Calculated properties

RuAl(110) (clean surface), surface Ru atom (bonded to 6 Al and 4 Ru, and to O of the adsorbate; level with the adsorbate-free surface's top heavy atom) beside intact adsorbed Ti(OMe)4, at a coverage of 1.00/nm²
functional: RPBE ΔSCF on r2SCAN+rVV10 geometries
remark: its lab check passed, but had no case like this
Ru 3d5/2 chemical shift referenced to the substrate's own Ru 3d5/2 line: 0.16 eV